PET-MAD-S 1.6 (machine-learned potential) gives hexagonal Ti4GaGe (space group P-6m2, hexagonal) (remark: without LO-TO splitting) a maximum zone-center phonon frequency (no LO-TO splitting) of 284 1/cm.